Gd₂MoO₈Ti (I4̄)
functional: r²SCAN shifted to the HSE06 gap
static refractive index n(0): 2.17
high-frequency relative permittivity: 4.73
refractive index n (λ = 589 nm): 2.24
optical birefringence (λ → ∞): 0.091
birefringence at 589 nm: 0.103
Abbe number (νd): 25

CsLiPbSe₂ (C2/m)
functional: r²SCAN+rVV10
closest Li–Se contact distance: 2.57 Å
closest Pb–Se contact distance: 2.74 Å
closest Cs–Se contact distance: 3.57 Å

Co₂Se₃Ta (P2₁/m)
functional: r²SCAN+rVV10
per-atom electron population of the occupied Co(3d) states: 7.7
EF-referenced center of mass of the occupied Co 3d partial DOS: -2.64 eV
per-atom electron population of the occupied Ta(5d) states: 4.0
EF-referenced center of mass of the occupied Ta 5d partial DOS: -3.72 eV
per-atom electron population of the occupied Se(4p) states: 4.5
EF-referenced center of mass of the occupied Se 4p partial DOS: -4.31 eV

GeS₄Y₆ (Cmcm)
functional: r²SCAN
ρ × λ (worst axis): 49.9 ×10⁻¹⁶ Ω m²

yttrium monoxide (YO) (Fddd)
functional: r²SCAN
density of states at the Fermi energy: 0.13 per eV per atom

ordered Ta₂.₅Nb₂.₅W (C2/m)
functional: r²SCAN
ρ × λ (worst axis): 9.18 ×10⁻¹⁶ Ω m²

Cl₈FrIn₃ (P3̄m1)
functional: r²SCAN+rVV10 shifted to the HSE06 gap
absorption threshold for vertical transitions at α = 1 μm⁻¹: 3.70 eV
computed onset–gap separation (E_onset − E_gap): 0.27 eV
absorption threshold for vertical transitions at α = 10 μm⁻¹: 4.06 eV
direct absorption coefficient at 589 nm: 0.00 per μm
η_max of an ideal 0.5 μm thick solar cell (direct transitions only): 0.5 %

Al₉Ir₈Ti₁₃ (R3m)
functional: r²SCAN
total magnetic moment per atom: 0.03 μB/atom

Nb₂Ta₂Ti (C2/m)
functional: r²SCAN
interband part of Im ε(ω) at a photon energy of 3 eV: 17
interband part of Im ε(ω) at a photon energy of 5 eV: 17

La2AgAu4Al3 (P-4m2)
functional: r²SCAN
cell volume per atom: 21.3 Å3/atom

CuMgTe₃Y (P2₁/m)
functional: r²SCAN+rVV10
principal EFG component Vzz at the Mg site: -0.071 ×10²¹ V/m²
EFG asymmetry parameter η at the Mg site: 0.71
size of the Mg NMR quadrupolar coupling CQ: 0.344 MHz
Mg NQR frequency ν_NQR (highest line): 0.095 MHz

C₂₄H₁₀N₂Na₂O₁₈Zn₄ (C2/m)
functional: HSE06
computed smallest direct band-gap energy Eg,dir: 4.44 eV
computed band gap including spin-orbit coupling: 4.38 eV

AuZrF6 (P-1)
functional: r²SCAN+rVV10
second-order elastic constant C45: 9.7 GPa
second-order elastic constant C46: -2.9 GPa
second-order elastic constant C56: 9.5 GPa

Ag₂CaSn₂ (I4/mmm)
functional: r²SCAN
heat of formation: -0.30 eV atom⁻¹

C20H16N4O4 (P-1)
functional: r²SCAN+rVV10
CBM effective mass: 6.80 m₀

C₄H₅F₂NO₂ (P2₁/c)
functional: r²SCAN+rVV10
per-atom electron population of the occupied N(2p) states: 3.8
DOS-weighted average of E − E_VBM over occupied N 2p states: -4.62 eV
per-atom electron population of the occupied F(2p) states: 5.3
DOS-weighted average of E − E_VBM over occupied F 2p states: -4.93 eV